HSE06 run on Bi₃Te₄, sheet finished: vacuum work function = 4.32 eV
r²SCAN run on (112̄0) Co₄NiCu surface (P3m1), 7.4 Å thin film finished: vacuum work function = 4.38 eV
HSE06 run on (112̄0) Au₃ZnSn₃ surface (R3̄), 7.9 Å thin film finished: vacuum work function = 4.30 eV
HSE06 run on RuPdP (F-43m), (110) surface, 9.8 Å film finished: vacuum work function = 4.81 eV
WC run on Sc₃NiAl₃Si₂, (10-10) film, thickness ≈ 11 Å, indices referred to the ordered cell finished: vacuum work function = 3.13 eV
rMS-RPBEl run on (100) AuCu₅ surface (Cmmm), 3.7 Å thin film (remark: doubtful) finished: vacuum work function = 4.64 eV
PBEsol run on (110) WRu₂Si surface (P4/mmm), 6.0 Å thin film finished: vacuum work function = 4.82 eV
PBEsol run on (100) Mg₃Ag₃Zn₂ surface (Immm), 6.7 Å thin film finished: vacuum work function = 3.51 eV
r²SCAN run on CSi7 (C2/m), (100) surface, 3.7 Å film finished: vacuum work function = 4.81 eV
HSE06 run on Zr2ZnIn (I4/mmm), (100) surface, 8.7 Å film finished: vacuum work function = 3.84 eV
HSE12 run on (010) Zr₂Ta₃Ge₄ surface (P2₁/c), 13.9 Å thin film finished: vacuum work function = 3.59 eV
HISS run on (010) Y₆BiSe₅ surface (C2/m), 18.4 Å thin film finished: vacuum work function = 2.72 eV
MS0 run on (010) Pd₃Au₄ surface (Immm), 3.9 Å thin film (remark: doubtful) finished: vacuum work function = 5.24 eV
HSE06 run on (001) MgTi₄N₅ surface (Immm), 7.5 Å thin film finished: vacuum work function = 3.15 eV
r²SCAN run on (0001) Mn surface (R3̄m), 9.9 Å thin film finished: vacuum work function = 5.11 eV [experiment: Mn (I-43m): work function = 3.9 eV]
vdW-DF run on (100) Ru₂CuO₆ surface (P4₂/mnm), 4.5 Å thin film finished: vacuum work function = 6.18 eV
PBEsol run on (110) MgZrIrAl surface (F4̄3m), 4.5 Å thin film finished: vacuum work function = 3.86 eV
r2SCAN+SOC run on (100) Au₃Sn₂Bi surface (P2₁/m), 14.4 Å thin film finished: vacuum work function = 4.29 eV
r²SCAN run on KPtF6 (R-3m), (11-20) surface, 11.4 Å film finished: vacuum work function = 8.60 eV
HSE06 run on (001) Ba₈Au₂P surface (C2/m), 14.8 Å thin film finished: vacuum work function = 2.47 eV
r2SCAN+rVV10 run on (100) NiHfAs₂ surface (P4/nmm), 3.8 Å thin film finished: vacuum work function = 5.36 eV
r2SCAN+SOC run on AgZn4 (C2/m), (001) surface, 5.5 Å film finished: vacuum work function = 4.15 eV
PBEsol run on (112̄0) Y₄N₃ surface (R3̄m), 5.2 Å thin film finished: vacuum work function = 2.68 eV
rev-vdW-DF2 run on (112̄0) ordered YP₀.₈Sb₀.₂ surface (R3̄m), 8.0 Å thin film finished: vacuum work function = 3.94 eV